Calculated properties

Q: What does SOGGA11 give for SrCaPb2O6 (Pmc21) (remark: doubtful: it includes the strain energy of another functional's geometry)?
A: The formation energy is -1.4 eV per atom.

Q: What does LDA give for chalcopyrite SnCdAs$_{2}$?
A: The volume is 27 Å³ per atom.